1. SnCd<sub>2</sub>Sc(111) surface (P4/mmm): r2SCAN+rVV10 E<sub>vac</sub> − E<sub>F</sub> 4.16 eV
2. In2SnO5 (P21/m): r2SCAN+rVV10 volume per atom 12.4 Å³ per atom
3. Sn<sub>4</sub>CrTi<sub>2</sub> (C2/m): r²SCAN mass density 6.70 g/cm3, energy above the convex hull of competing phases 88 meV/atom, cohesive energy per atom 3.83 eV atom⁻¹, total DOS at the Fermi energy 0.57 per eV per atom
4. Ca2RuO3(OH)3 (R3), (0001) surface: r2SCAN+rVV10 γ<sub>surf</sub> 0.70 J/m²
5. GaCoBiO<sub>6</sub> (P6<sub>3</sub>22): r2SCAN+U+rVV10 magnetization M 0.00 μ_B/atom
6. Zr<sub>5</sub>BN<sub>4</sub> (I4/m): r²SCAN mass density 6.93 g/cm3, energy above the convex hull of competing phases 20 meV/atom, cohesive energy per atom 7.10 eV atom⁻¹, total DOS at the Fermi energy 0.26 per eV per atom
7. HfFeNiO<sub>5</sub> (P-1): r2SCAN+U volume per atom 10.4 Å³ per atom
8. NiB<sub>8</sub> (P-1): r²SCAN volume per atom 7.4 Å³ per atom
9. Zn<sub>3</sub>N<sub>2</sub> (R-3m), no spin: r²SCAN mass density 5.75 g/cm3, cohesive energy per atom 2.82 eV atom⁻¹; vs expt.: Zn3N2 (cubic, Ia-3): density 6.4 g/cm³ (calculated from unit cell)
10. Mn2Pd (C2/m): r²SCAN (remark: the magnetic order is undecided) highest magnetic moment on any atom 3.99 Bohr magnetons, μ<sub>0M</sub> 0.06 T, spin polarization ratio at the Fermi energy (absolute value) 16 %, energy by which FM order is favored over the best competing order -141 meV per magnetic atom
11. HfAl<sub>2</sub>S<sub>5</sub> (I-4m2): r2SCAN+rVV10 mass density 4.07 g/cm3, energy above the convex hull of competing phases 18 meV/atom, cohesive energy per atom 5.14 eV atom⁻¹
12. VAg<sub>3</sub>O<sub>4</sub>(100) surface (Pmn2<sub>1</sub>): r²SCAN γ<sub>surf</sub> 0.43 J/m²